DFT results

nickel monosilicide [Pnma], 0.2 atomic percent excess silicon | RPBE + dilute-defect thermodynamics (remark: the same calculation in r2SCAN missed its lab check on diffusion in compounds; a lower path may exist) | E$_{a}$^eff (V_Ni, a axis, 300 °C), formation + migration: 2.39 eV | apparent a-axis diffusion activation energy at 300 °C, Ni antisite–vacancy complex mechanism, formation plus migration: 7.61 eV | apparent a-axis diffusion activation energy at 300 °C, Si antisite–vacancy complex mechanism, formation plus migration: 1.99 eV